Simulation summary

At the GGA-PBE level, a (100)-oriented K₂Au₃ surface [Immm, no. 71] (film 9.7 angstroms in thickness) shows a theoretical band gap Eg of 0.0 eV.
According to GGA-PBE, a (100)-oriented TiVCo₂Si₂ surface [Pmn2₁, no. 31] (film 3.6 angstroms in thickness) has a theoretical band gap Eg of 0.0 eV.
According to GGA-PBE, a (112̄0)-oriented TiGeCSi surface [P3m1, no. 156] (film 7.3 angstroms in thickness) has an electron affinity of 4.1 eV.
According to GGA-PBEsol, a neutral C monovacancy (V_C) (site 3 of 6) in ZrTaC₂ [Pmm2, no. 25] (24-site supercell) has a mean density of states in a window of roughly ±0.4 eV centred on EF of 0.284 states/eV per atom.